Computed values

two-atom system of uncharged Ca and Cd in free space, lowest-energy electronic solution found, vs. two non-interacting atoms by scalar-relativistic MP2 (remark: not checked against measurements) -> pair potential V(r) at r = 2.2 Å 3.105 eV, pair potential V(r) at r = 2.4 Å 1.727 eV, pair potential V(r) at r = 2.6 Å 0.914 eV, pair potential V(r) at r = 2.8 Å 0.443 eV, pair potential V(r) at r = 3 Å 0.179 eV, pair potential V(r) at r = 3.25 Å 0.013 eV
In-Ga-Zn oxide (amorphous, 1:3:2 metal atomic ratio), O atom (bonded to 2 Ga and 1 Zn; to 3 Ga and 1 Zn without the defect; 2.90 Å from the defect) at interstitial H (charge -1; as a hydroxyl; nearest metals Zn at 2.2 Å, Ga at 2.5 Å, Ga at 2.7 Å, In at 2.8 Å and Ga at 3.0 Å) by LAK on r²SCAN geometries (remark: such values missed their lab check; a learned potential made the glass; it may ionize in a larger cell; metals trap two of the electrons, and in HSE06 such forms are almost never as stable as charge +1; includes a lasting rearrangement of the glass; the sign means little, as η is near 1) -> nuclear quadrupole coupling constant C_Q of ¹⁷O 3.91 MHz
anatase TiO2 with 1 Y for Ti and 1 interstitial H in 8 formula units, lowest arrangement found, stress-free, space group P1, the ideal anatase cell's axes a ≤ b by PBEsol on r²SCAN+rVV10 geometries (remark: this method missed its lab check) -> electronic dielectric constant along a 5.91, electronic dielectric constant ε∞ along b 6.22, ε∞ along c 5.63
zinc blende GeSi, interstitial tungsten atom (Wᵢ), ordered approximant, 1×10²⁶ neutral defects/m³ by PBEsol (partly with r²SCAN force constants) + T-matrix and Boltzmann transport (remark: the same calculation in r2SCAN missed its lab check; from a small supercell, whose images affect the defect strongly; the real, disordered material conducts heat much less well; the force constants are rough) -> mean defect scattering rate of 0.5 THz phonons 0.090 ns⁻¹, mean defect scattering rate of 1 THz phonons 1.8 ns⁻¹, mean defect scattering rate of 1.5 THz phonons 13 ns⁻¹, mean defect scattering rate of 2 THz phonons 130 ns⁻¹, mean defect scattering rate of 3 THz phonons 120 ns⁻¹, mean defect scattering rate of 4 THz phonons 140 ns⁻¹
gaseous SeMe(CF3), name: methyl(trifluoromethyl)selenium by ωB97M-V without VV10//ωB97X-D3(BJ) (remark: not checked against measurements) -> mean static electronic polarisability 8.43 Å3
amorphous SiO₂ bearing 4.1 OH groups per square nanometer, Al atom (bonded to C and 2 Cl, and to O of the surface) of intact adsorbed AlMeCl2, at a coverage of 0.69/nm² by r²SCAN ΔSCF on r²SCAN+rVV10 geometries (remark: not checked against measurements; one small patch, and a learned potential made the glass; the surface is metastable, as it has a lower form) -> core-level Al 2p3/2 binding-energy shift (relative to Al bonded to C and 2 Cl in gaseous AlMeCl2) -1.35 eV, initial-state part of the Al 2p3/2 shift (relative to Al bonded to C and 2 Cl in gaseous AlMeCl2) -0.64 eV, final-state (screening) part of the Al 2p3/2 shift (relative to Al bonded to C and 2 Cl in gaseous AlMeCl2) -0.71 eV
Al₂SiO₅ in non-crystalline form, one He atom, bottleneck geometry for a single cell: centre to nearest atom of the empty glass 1.78 Å, ring composition 3 Al, 2 Si and 5 O, shortest guest–glass separation He···O 2.06 Å by PBE0-D3(BJ) on r²SCAN+rVV10 geometries (remark: not checked against measurements; a learned potential made the glass; counted from a lower form of the glass) -> diffusion barrier (highest point on the lowest-barrier path through the glass, relative to the lowest-energy site) 0.98 eV
WSi₂ (I4/mmm, tetragonal), free-standing 0.68 nm thick (110) film, 3 ML, T = 300 K, I ∥ [11̄1̄] by r2SCAN (remark: not checked against measurements) -> width-normalised ballistic conductance for a chemical potential shift of -0.2 eV 9.18 G₀/nm, width-normalised ballistic conductance for a chemical potential shift of -0.1 eV 8.56 G₀/nm, width-normalised ballistic conductance for a chemical potential shift of +0.1 eV 4.86 G₀/nm, width-normalised ballistic conductance for a chemical potential shift of +0.2 eV 3.62 G₀/nm
alpha-AlF₃ (R3̄c, rhombohedral), aluminum-site yttrium (YAl) by r2SCAN -> net atomic charge of Y from Bader analysis, defect charge state 0 2.42 e
Si(100) (2×1) reconstructed surface with every dimer atom capped by one Cl, reaction PH2(tBu) → PH(tBu)* + H* (opening one of the surface's Si-Si bonds; PH2(tBu) = (tert-butyl)phosphine), surface cell area 1.18 nm², p = 10 Pa by transition-state theory on r²SCAN+rVV10 (remark: this method missed its lab check on sticking probabilities; the product can fall back, so it assumes a further step that takes 1 s; with estimated vibrations) -> log10 of net reaction events per site per second at 150 °C, disregarding competing reactions -19.7, log10 of net reaction events per site per second at 250 °C, disregarding competing reactions -18.7, log10 of net reaction events per site per second at 350 °C, disregarding competing reactions -18.0, log10 of net reaction events per site per second at 450 °C, disregarding competing reactions -17.5
reaction between surface-bound TaCl₂ and one hydrogen adatom to give TaCl and HCl, both adsorbed, on the N-terminated (101̄1) face of epsilon-phase TaN by r²SCAN+rVV10//rev-vdW-DF2 (remark: the same calculation in rev-vdW-DF2 missed its lab check; freeing the products takes more than this barrier; probably too high; only an estimate, as no saddle converged; a reactant or product has no intact minimum) -> activation barrier from reactants adsorbed at infinite separation 3.17 eV
amorphous silicon oxycarbide with 9% C and no H (modelled as Si42C10O64), reaction Si-O + HF → Si-F + H-O of one molecule with one Si-O bond, at one 1.61 Å bond picked as typical, with the attacked Si bonded to 4 O, and the leaving O to 2 Si at an angle of 122° to the bond by r²SCAN+rVV10 (remark: this method missed its lab check on reaction energies; the glass is a bond-switching model; the attacked bond doesn't fully break) -> Gibbs free energy of reaction at 25 °C with each gas at 1 bar 0.58 eV, Gibbs free energy of reaction at 400 °C with each gas at 1 bar 1.14 eV, Gibbs free energy of reaction at 900 °C with each gas at 1 bar 1.85 eV
the aqueous cleavage of the Si-N bond of Si(NHSiH3)2(OH)-NHSiH3 (a cluster model of silicon nitride) by NH2O⁻, 3 further explicit waters, etchant at 1 mol/L, associative path by PBE0-D3(BJ)/SMD//B3LYP-D4 (remark: this method missed its lab check; the change with temperature is unreliable; ωB97M-V's Si-N barriers are far below those from measured etch rates) -> log₁₀(k_TST/s⁻¹) per bond (80 °C, [etchant] = 1 M) 3.7
bulk Ga2O3 (C2/m), etch reaction 1/2 Ga2O3(s) + 3 Hacac(g) → Ga(acac)3(g) + 1.5 H2O(g) by rev-vdW-DF2//r²SCAN+rVV10 (remark: only r2SCAN+rVV10 has a lab check's verdict) -> energy change of the overall reaction per etched atom 0.02 eV
aqueous reaction H2O + H6O9Si3 (SMILES O[Si]1(O)O[Si](O)(O)O[Si](O)(O)O1) → Si(OH)3(OSi(OH)2(OSi(OH)3)), undissociated solutes at 1 mol L⁻¹ in pure water, no explicit solvent molecules by LC-ωPBE-D3(BJ)/SMD//B3LYP-D4 (remark: checked against only a few measurements) -> Gibbs free energy change for the reaction at 25 °C 23.6 kJ mol⁻¹
hydroxylated (1̄11) surface of monoclinic ZrO₂ with 4.5 bridging OH groups per nm², surface Zr atom (bonded to 6 O, and to Cl of the adsorbate; 1.5 Å below the adsorbate-free surface's top heavy atom) beside reacted SiH2Cl2 (split into SiH2 (on O) and 2 × Cl (on Zr)), at a coverage of 0.75/nm² by r²SCAN on r²SCAN+rVV10 geometries (remark: other products may be lower) -> ground-state q_Bader(Zr) 2.63 e, net Bader charge of the core-ionized zirconium atom, core-hole charge included 2.67 e
Si(nPr)(OMe)3 adsorbed on Ru(0001), with a full layer of H in fcc hollows, intact molecule, surface coverage 0.63 nm^-2 by r²SCAN+rVV10 -> net Bader charge of the adsorbate -0.02 e, adsorbate-induced work-function shift, Δφ -0.46 eV
ferroelectric o-phase (Pca21) Hf₀.₅Zr₀.₅O₂ (111) layer between two grounded Ru (0001) contacts, 6 cation planes thick, ordered alloy, hcp Ru strained to fit the film, abrupt single-domain model, polarization counted from cubic fluorite, with La in place of all the outermost cations and 1/2 O removed for each outermost cation at its top interface, polarized away from the top interface, planes counted from the interface that the polarization points away from by r²SCAN+rVV10 (remark: not checked against measurements) -> out-of-plane polar cation–anion displacement in cation layer 2 0.15 Å, out-of-plane polar cation–anion displacement in cation layer 3 0.16 Å, out-of-plane polar cation–anion displacement in cation layer 4 0.16 Å, out-of-plane polar cation–anion displacement in cation layer 5 0.16 Å, out-of-plane polar cation–anion displacement in cation layer 6 0.20 Å
an adlayer of NH on Ru/Si-terminated CsCl-type RuSi(110), 0.97 nm² cell by rev-vdW-DF2 -> work function Φ at 1.0 nm⁻² 4.83 eV, mean Bader partial charge summed over each adsorbate, at 1.0 adsorbates per square nanometer -1.09 e, work function Φ at 4.1 nm⁻² 3.99 eV, mean Bader partial charge summed over each adsorbate, at 4.1 adsorbates per square nanometer -1.12 e
a-InGaZnO₄ (low density, 4.75 g/cc), In atom (neighbours O at 2.06, 2.10, 2.11, 2.15 and 2.41 Å; nearest metal In at 3.09 Å; 2.15 Å from the defect) at an O vacancy (charge +1; the missing O was bonded to 3 In; nearest metals In at 2.1 Å, In at 2.3 Å, In at 2.5 Å, Ga at 3.2 Å and Zn at 3.6 Å) by HSE06 on r²SCAN geometries (remark: a learned potential made the glass; it may ionize in a larger cell; this form is never the stable one in HSE06) -> atomic s spin population ρs in the PAW sphere 0.030 electrons, np↑ − np↓ within the atomic PAW sphere 0.011 electrons, d-orbital spin population in the atom's PAW sphere 0.003 electrons
HCl adsorbed on hydroxylated MgO(111), with 13.1 bridging OH per nm², coverage 1.09 per nm², intact by RPBE-D3//r²SCAN+rVV10 (remark: not checked against measurements; at best metastable, as a reacted form is lower in r2SCAN+rVV10) -> E_ads (negative for stable adsorption) -0.17 eV
the reaction cyclo[CH2CH2CHCHCH]* → CpH* + H* on Mo(111) by RPBE//rev-vdW-DF2 -> barrier height from the adsorbed reactant to the transition state 0.24 eV
a shorted capacitor of polar (Pca21) Hf0.5Zr0.5O2 (001) between Ta-ended TaN(111) electrodes, 8 cation planes thick, ordered alloy, rock-salt TaN strained to fit the film, abrupt single-domain model, polarization counted from cubic fluorite by TASK on r²SCAN+rVV10 geometries (remark: the same calculation in HSE06 missed its lab check; an electrode reconstructed) -> φBn at the interface where P points from the electrode into the film 1.33 eV, Φn (P pointing toward the interface) 2.08 eV, hole Schottky barrier height with polarization pointing away from the interface 4.03 eV, Φp (P pointing toward the interface) 3.28 eV
gas-phase reaction V(NtBu)Br3 → V(NtBu)Br2 + Br by a collision-limit estimate on ωB97M(2)//PBE0-D3(BJ) (remark: not checked against measurements) -> log10 of the upper limit to the high-pressure-limit rate constant (s⁻¹) at 200 °C -18.0, log10 of the upper limit to the high-pressure-limit rate constant (s⁻¹) at 300 °C -11.6, log10 of the upper limit to the high-pressure-limit rate constant (s⁻¹) at 400 °C -7.2